Simulation summary

formula  symmetry  case  method  remark  result
cubic Pb<sub>4</sub>Rh<sub>4</sub>TiHf<sub>3</sub>Li<sub>4</sub>  #215  -  HSE06  -  median energy of optical excitations 3.693 eV; ΔH<sub>mix</sub> relative to LiHfRhPb (F-43m) and LiTiRhPb (F-43m) 1.970 meV atom⁻¹
BaIr4In6  I-42m  (001) surface, 9.9 Å film  HSE06  -  DOS within ~0.2 eV of E<sub>F</sub> 0.517 states/eV per atom
rhombohedral ordered CdS<sub>0.5</sub>Se<sub>0.5</sub>  #160  neutral Se antisite on the S site (Se<sub>S</sub>) (site 1 of 4), simulation box of 48 atoms  LC-ωPBE  -  calculated largest spacing between adjacent energy levels near the Fermi level 6.205 eV; calculated energy separation between the highest filled and lowest empty states 6.205 eV
hexagonal Ni<sub>6</sub>TaHf  #187  -  HSE06  -  DOS within ~0.4 eV of E<sub>F</sub> 0.284 states/eV per atom
tetragonal In<sub>3</sub>PdSc<sub>4</sub>  #123  (110) facet, 4.6-Å-thick slab  r²SCAN+D3(BJ)  -  DOS within ~0.2 eV of E<sub>F</sub> 0.955 states/eV per atom
orthorhombic HPN<sub>2</sub>  #19  (100) facet, 9.3-Å-thick slab  HSE06  -  calculated smallest direct gap 3.458 eV
wolframite-type ScNbO4  P2/c  (110) surface, 3.7 Å film  HSE12s  -  conduction band minimum below the vacuum level 3.1 eV
rhombohedral BiTlNaCs  #160  Sn-for-Bi substitution (Sn<sub>Bi</sub>), substitution level 1/8  r²SCAN  -  M<sub>tot</sub> per cell 0.990 Bohr magnetons; largest local spin magnetic moment μ<sub>spin</sub> 0.244 Bohr magnetons
Ba6RhSb2  P31m  neutral N interstitial, 27-atom cell, from the pure elements  r²SCAN  doubtful: it includes the strain energy of another functional's geometry  formation enthalpy -1.6 eV
Pd3Ni3Ag2Sn4  P2/m  neutral Pd vacancy (11-fold site), 24-atom cell, from the pure elements  r²SCAN  -  formation enthalpy 0.5 eV
monoclinic K<sub>2</sub>H<sub>2</sub>VOF<sub>5</sub>  #15  -  PBEsol  -  largest local spin magnetic moment μ<sub>spin</sub> 1.576 Bohr magnetons
monoclinic AuNiTe<sub>4</sub>  #10  neutral H interstitial (H<sub>i</sub>), 24 atoms per supercell, pure elements as reference  HSE06  doubtful: it includes the strain energy of another functional's geometry  formation enthalpy 0.6 eV